First-principles data

We ran PET-OMat-S+D3(BJ) (machine-learned potential) on Y2ScH3I6 (Cm) and found that its bulk modulus is 31 GPa.
We ran PBEsol on Ti2RhPtGa2 (P-6m2) and found that its density of states within about 0.4 eV of the Fermi level is 0.605 states/eV per atom.
When a Pd atom occupying a Zr lattice site in 1T-zirconium ditelluride (on 1 of 9 sublattice sites) is calculated with HSE06 (remark: doubtful: it includes the strain energy of another functional's geometry), the substitution energy is 2.91 eV.
When the (10-10) surface of LiRhSe2 (P-3m1) (9.8 Å film) is calculated with HSE06 (remark: doubtful: it includes the strain energy of another functional's geometry), the surface energy is 0.82 J/m2.